Simulation summary

* NbAgNi4 (F-43m): PBEsol+DMFT theoretical bandgap 0.00 eV